DFT (r2SCAN) predicts that MgZrRuRh in P4mm has a minimum Zr–Ru interatomic distance of 2.73 Å and a minimum Mg–Rh interatomic distance of 2.75 Å. DFT (r2SCAN) gives La2W2C3 in C2/m a minimum W–C interatomic distance of 2.05 Å and a minimum La–C interatomic distance of 2.59 Å. DFT (r2SCAN) predicts that HfNbO4 in P2_1/c has a minimum Nb–O interatomic distance of 2.01 Å and a minimum Hf–O interatomic distance of 2.07 Å. DFT (r2SCAN) predicts that SrAu2Sn2 in I4/mmm has an Au–Au nearest-neighbor distance of 2.72 Å, a minimum Au–Sn interatomic distance of 2.82 Å and a minimum Sr–Au interatomic distance of 3.53 Å. DFT (r2SCAN) gives Hf2Rh3Zn in P-3m1 a minimum Hf–Rh interatomic distance of 2.62 Å and a minimum Rh–Zn interatomic distance of 2.67 Å. DFT (r2SCAN) gives LiLaGe2 in Pnma a Ge–Ge nearest-neighbor distance of 2.53 Å, a minimum Li–Ge interatomic distance of 2.62 Å and a minimum La–Ge interatomic distance of 3.15 Å. DFT (r2SCAN) predicts that Mo4Fe2C in Fd-3m has a minimum Mo–C interatomic distance of 2.14 Å and a minimum Mo–Fe interatomic distance of 2.46 Å. r²SCAN+rVV10 predicts that Cs3Dy2TmSe6 in C2/m has a minimum Tm–Se interatomic distance of 2.85 Å, a minimum Dy–Se interatomic distance of 2.88 Å and a minimum Cs–Se interatomic distance of 3.55 Å.